We ran SevenNet-l3i5 (machine-learned potential) on In4Ga3P6Sb (R3m) and found that its bulk modulus is 60 GPa.
We ran PET-OMat-S (machine-learned potential) on AgMn2GaSe4 (I-42m) (remark: not the ground state) and found that its bulk modulus is 50 GPa.
We ran GGA-PBEsol on Lu2CN2O2 (P63/mmc) (on the lattice of In2CN2O2) and found that its bulk modulus is 163 GPa.
We ran GAM on Ga2AlAs2P (P3m1) and found that its bulk modulus is 63 GPa.
When A15 Nb3Au is calculated with HSE06 hybrid DFT, the bulk modulus is 194 GPa.
We ran r2SCAN meta-GGA on Ir4SiGe (Pmn2_1) and found that its bulk modulus is 286 GPa.
When Li7In (P-1) is calculated with HSE06 hybrid DFT, the bulk modulus is 19 GPa.
We ran MACE-MPA-0 (machine-learned potential) on BaTeP2O8 (C2/m) and found that its bulk modulus is 57 GPa.
We ran r2SCAN meta-GGA on MgNbFeAl (F-43m) (on the lattice of MgNbRuAl) and found that its bulk modulus is 84 GPa.
When TiNbCo2Cu (P4_2/mnm) is calculated with PET-OMat-S (machine-learned potential), the bulk modulus is 168 GPa.
We ran SevenNet-0 (machine-learned potential) on K2NbVS4 (P-6m2) and found that its bulk modulus is 57 GPa.
When Lu2ScO2 (I4/mmm) (keeping the Lu2BiO2 lattice) is calculated with r2SCAN meta-GGA (remark: doubtful: a control may not isolate what it is meant to, or may not be quite as described), the bulk modulus is 45 GPa.
We ran rVV10 on TiPt2S3Se3 (P3m1) and found that its bulk modulus is 46 GPa.
When Ni2PbGa2 (P6_3/mmc) is calculated with GGA-PBEsol, the bulk modulus is 109 GPa.
We ran PET-OMat-S (machine-learned potential) on Nb2NiSb (P2_1/m) and found that its bulk modulus is 160 GPa.
When Be8ZrTa3 (Fmmm) is calculated with r2SCAN meta-GGA, the bulk modulus is 163 GPa.
When YTiTa2O8 (P2) is calculated with SevenNet-0 (machine-learned potential), the bulk modulus is 154 GPa.
When Ni2Co5Cu (Cmmm) is calculated with GGA-PBEsol, the bulk modulus is 229 GPa.
We ran GGA-PBEsol on LiZrNiIn (P4_222) and found that its bulk modulus is 91 GPa.
When Ba2AuN (R-3m) is calculated with r2SCAN meta-GGA, the bulk modulus is 40 GPa.
When RbVN2 (Fd-3m) is calculated with PET-OMat-S+D3(BJ) (machine-learned potential), the bulk modulus is 109 GPa.
We ran GGA-PBEsol on Ni3AuIn2 (P6/mmm) and found that its bulk modulus is 129 GPa.
When PtGeS (Pca2_1) is calculated with r2SCAN meta-GGA, the bulk modulus is 148 GPa.
We ran GGA-PBEsol on BeCu3Te4 (P-43m) and found that its bulk modulus is 64 GPa.
When Zr4PSe5 (C2/m) is calculated with GGA-PBEsol, the bulk modulus is 68 GPa.
When Sr4TiGeO8 (Cmmm) is calculated with rigid-ion Morse (force field), the bulk modulus is 124 GPa.
We ran SevenNet-l3i5 (machine-learned potential) on La4Rh4AlIn (C2/m) and found that its bulk modulus is 81 GPa.
We ran PET-MAD-S 1.6 (machine-learned potential) on Hg3Mg3SSe5 (P3m1) and found that its bulk modulus is 48 GPa.
When RuIrNi4Si6 (Pmm2) is calculated with SevenNet-l3i5 (machine-learned potential), the bulk modulus is 200 GPa.
When IrPbTe4 (P2/m) is calculated with DFT-LDA, the bulk modulus is 65 GPa.
When Zn5MnPt6 (Immm) is calculated with r2SCAN meta-GGA (remark: not the ground state), the bulk modulus is 193 GPa.
We ran PET-OMat-S+D3(BJ) (machine-learned potential) on xenon (P6_3/mmc) (at 1.5 gigapascals) and found that its bulk modulus is 10 GPa. In the lab, Xe (fcc, Fm-3m) at ambient pressure shows a bulk modulus of 3.7 GPa (0 K, adiabatic).